{"compound": "As10Te3", "space_group": "R-3m", "system": "pressurized to 3 GPa", "method": "r²SCAN+D3(BJ)", "change in volume [%]": -6.347}